## VCr3B2 in Fmm2, No. 42, +1.6% [001] uniaxial strain
WC results
computed band gap: 0.00 eV

## Cs2CaTe2 in Ibam, No. 72
HSE12 results
computed band gap: 3.19 eV